Calculated properties

An O vacancy in ordered Hf0.5Zr0.5O2 [Pc, monoclinic] (on the O site with 2 Hf + 1 Zr neighbours at a mean 2.11 Å, net spin 0 μB at charge +2 and 1 μB at charge +1) was studied in hybrid DFT (HSE06) (remark: the host also self-traps holes; such values missed their lab check), where its emission linewidth at 0 K for hole capture by the +1 charge state equals 0.50 eV.
Within ωB97M-V/SMD//B3LYP-D4 with no outer waters, the [GeF2(OH)4]²⁻ dianion in the aqueous phase (octahedral, singlet) is found to have a WBI_min(Ge–F) of 0.45, a Ge–F Wiberg bond index (highest value) of 0.46, a lowest Ge–OH WBI of 0.56 and a maximum germanium–hydroxide bond order (Wiberg) of 0.58.
Within transition-state theory on r²SCAN+rVV10, the reaction Si-O + HBr → Si-Br + H-O of one molecule with one Si-O bond in organosilica glass (SiCOH) with Si:CH3 = 3:2 (model composition Si27C18O45H54) (at one 1.64 Å bond picked for a low product, with the attacked Si bonded to 3 O and 1 C, and the leaving O to 2 Si at an angle of 134° to the bond) (remark: not checked against measurements; the glass is a bond-switching model; rough, as the saddle's unstable mode wasn't resolved; no tunnelling or back reaction) is found to have a log10(A/s⁻¹) at 25 °C (ZPE term included in A) of 10.8, a common logarithm of the rate constant in s⁻¹ at T = 400 °C, given a molecule neighboring the bond of 1.5, a log10 of the number of reactions per bond per second at 400 °C when equilibrated with the gas at 1 bar of -4.6, a log10(A/s⁻¹) at 400 °C (ZPE term included in A) of 11.4, a common logarithm of the rate constant in s⁻¹ at T = 900 °C, given a molecule neighboring the bond of 5.9 and a log10 of the number of reactions per bond per second at 900 °C when equilibrated with the gas at 1 bar of -0.4.
the gas-phase ligand exchange Ru(Me-amd)2(CO)2 + Si2H6 → RuH(Me-amd)(CO)2 + CH3NC(CH3)N(CH3)SiH2SiH3 (Me-amd: N,N'-dimethylacetamidinate) was studied in ωB97X-V, where its distance between the newly bonded Ru and H atoms in the first product equals 1.54 Å, its Mayer bond index for the Ru-H bond formed in the first product equals 0.95 and its net atomic charge of Ru in the first product by Hirshfeld partitioning equals 0.34 e.
the reaction Rh(CH2CHCHCH2)(Cp)* + O* → Rh(CH2CHCCH2)(Cp)* + OH* on Rh(111) was studied in optB88-vdW//rev-vdW-DF2 (remark: the same calculation in rev-vdW-DF2 missed its lab check), where its activation energy relative to the separately adsorbed reactants equals 1.59 eV.
a 5-layer stack of WSe2 in AbA CaC BcB CbC BcB stacking (sites lettered from the bottom, anions in capitals) was studied in optB86b-vdW (remark: not checked against measurements), where its in-plane lattice constant held at the single-layer value equals 3.297 Å, its interlayer adhesion energy per interface equals 25.13 meV/Å², its potential step (top vacuum minus bottom vacuum) equals 101.5 mV and its vertical 2D polarization (up is positive) equals 0.899 pC/m.
Within r²SCAN+rVV10, the reaction [C2H5O]* + Hf(NMe2)4 → NMe2* + [C2H5O]Hf(NMe2)3 (Hf(NMe2)4 = tetrakis(dimethylamido)hafnium) at a full inhibitor layer of ethanol (bound by EtOH → C2H5O* + ½ H2; 5.4 per nm²), less one molecule per cell, on bare Co(0001) (1.47 nm² cell) (remark: not checked against measurements; the reference layer relaxed to a lower form) is found to have a net reaction energy with reactants and products at infinite separation of -0.11 eV.
Within scalar-relativistic r²SCAN, an isolated K⁰–Ga⁰ atom pair (lowest electronic state found, spin-unrestricted) is found to have a 2M_S at R = 1.8 Å of 2, a 2M_S at R = 2 Å of 2, a 2M_S at R = 2.2 Å of 2, a 2M_S at R = 2.4 Å of 2, a 2M_S at R = 2.6 Å of 2 and a 2M_S at R = 2.8 Å of 2.